Simulation summary

r2SCAN+rVV10 predicts that MgTe (R3m, no. 160) has a bulk modulus K of 42 GPa.
r2SCAN gives MgZn₃S₄ (R-3, no. 148) a bulk modulus K of 70 GPa.